Calculated properties

At the r²SCAN+D4 level, monoclinic S$_{8}$O (space group No. 8) shows a calculated least direct gap of 2.61 eV. According to r2SCAN meta-GGA, hexagonal U$_{2}$TaN$_{3}$ (space group No. 194) has a density of 14.77 g/cm³, an energy above competing phases of 75 meV/atom, a cohesive energy of 6.96 eV/atom and a states at Fermi level of 0.41 per eV per atom. According to HSE06 hybrid DFT, Fe2Al3S7 (space group P1) has a calculated least direct gap of 2.57 eV. At the r²SCAN+U fit to orders, Monte Carlo level, trigonal Ba$_{3}$Co$_{3}$O$_{8}$ (space group No. 164) (transition: Curie) shows a Curie temperature by the fit to orders of 278 K. At the r²SCAN+rVV10 level, BeHCl (space group P21/c) shows a calculated excess of a free layer's least direct gap over its band gap of 0.11 eV, a depth of a free layer's highest filled level below the vacuum's of 7.79 eV, a step in the vacuum level across a free layer of 0.00 eV, a calculated excess of a free layer's band gap over the crystal's of 0.23 eV and a net moment of a free layer of 0 μB per nm². At the DFT (HSE06) level, tetragonal MnO (space group No. 119) (start: HSE06) shows a band gap of the HSE06 run from which G0W0 starts of 1.74 eV. According to r²SCAN+rVV10, perovskite BaZrS$_{3}$ (space group No. 62) has a bulk modulus of 78 GPa. In experiments on CoB (Pnma), the density is 7.25 g/cm³ (orthorhombic). According to DFT (PBEsol), CoB (space group Pnma) has a density of 7.70 g/cm³ and a states at Fermi level of 0.10 per eV per atom. According to r2SCAN meta-GGA, monoclinic CsRbK$_{2}$Te$_{6}$ (space group No. 6) (spin polarization neglected) has a volume of 40.6 Å³/atom. At the r²SCAN+rVV10 level, Ag4VO4Cl (space group I-4) shows a density of 6.04 g/cm³, an energy above competing phases of 36 meV/atom and a cohesive energy of 4.15 eV/atom. At the DFT (PBE) level, hexagonal TaRuGe (space group No. 189) shows a calculated band gap of 0.00 eV. According to r2SCAN meta-GGA, MgAl3GeS5 (space group P-3m1) has a density of 2.60 g/cm³, an energy above competing phases of 40 meV/atom and a cohesive energy of 4.27 eV/atom. According to r2SCAN meta-GGA, orthorhombic Ni$_{2}$Al (space group No. 65) has a volume of 11.2 Å³/atom. According to r2SCAN meta-GGA, CsPd3Pb5 (space group P6/mmm) has a volume of 30.1 Å³/atom. According to r2SCAN meta-GGA, YBeC (space group P4/nmm) has a volume of 13.5 Å³/atom. According to DFT (PBE), tetragonal NbVCo$_{2}$Sb$_{2}$ (space group No. 122) has a density of 8.09 g/cm³, an energy above competing phases of 2 meV/atom, a cohesive energy of 4.86 eV/atom and a states at Fermi level of 0.95 per eV per atom. According to r2SCAN meta-GGA, orthorhombic Gd$_{2}$MnFeC$_{4}$ (space group No. 26) (remark: the magnetic order is undecided) has a largest atomic moment of 6.91 μB, a magnetisation of 0.00 T, a size of the spin polarisation at Fermi level of 0.0 % and a lead of parallel spins over the best other order of -35 meV per magnetic atom. According to DFT (PBE), Ruddlesden–Popper Cs$_{2}$CdCl$_{4}$ has a net moment of 0.00 μB/atom. At the r2SCAN meta-GGA level, TaCo (space group Pm-3m) shows a volume of 14.5 Å³/atom. According to r²SCAN+rVV10, trigonal CsMnIO$_{6}$ (space group No. 149) has a volume of 16.4 Å³/atom. At the HSEsol level, double perovskite Cs$_{2}$CuSbBr$_{6}$ shows a volume of 31.7 Å³/atom. At the DFT (PBE) level, hexagonal Y$_{3}$Cu$_{2}$Ge$_{3}$ (space group No. 189) shows an energy of formation of -0.61 eV/atom. At the r2SCAN meta-GGA level, orthorhombic Hf$_{3}$Ni$_{2}$Os$_{3}$B$_{2}$ (space group No. 55) shows a net moment of 0.00 μB/atom. According to r²SCAN+rVV10, orthorhombic Mg$_{3}$PoSe$_{2}$ (space group No. 44) has an energy of formation of -1.19 eV/atom. At the r2SCAN meta-GGA level, rhombohedral Lu$_{3}$Ir$_{7}$B$_{2}$ (space group No. 166) shows a net moment of 0.00 μB/atom. At the r²SCAN+U level, rhombohedral Sr$_{10}$Mn$_{7}$Re$_{8}$O$_{44}$ (space group No. 148) shows an energy of formation of -2.41 eV/atom. According to HSE06 hybrid DFT, monoclinic HfSe$_{2}$S (space group No. 11) has a calculated band gap of 1.19 eV. According to r2SCAN meta-GGA, a cubic YNi(211) slab (space group No. 221) (spin polarization neglected) has a surface energy of 1.29 J/m2. At the PBEsol+DMFT at 600 K with U = 7.1 eV and a fixed double counting, paramagnetic level, monoclinic Mn$_{3}$B$_{10}$ (space group No. 12) (u: 7.1, double counting: fixed, kelvin: 600) shows a paramagnet's gap by DMFT of 0.0 eV, a mass enhancement by DMFT of 1.8, an electronic heat capacity coefficient γ by DMFT, per formula unit of 18.4 mJ/(mol K²), a paramagnet's largest lasting local moment along one axis by DMFT of 0.5 μB and a largest instantaneous local moment along one axis by DMFT of 1.84 μB. At the r²SCANh level, Ba2AlSbO6 (space group Fm-3m) shows an energy of formation of -2.71 eV/atom. At the DFT (PBE) level, rhombohedral K$_{3}$Au$_{3}$P$_{2}$ (space group No. 166) shows an energy of formation of -0.52 eV/atom. According to DFT (PBE), tetragonal CaNH (space group No. 129) has a density of 2.13 g/cm³ and a cohesive energy of 3.81 eV/atom.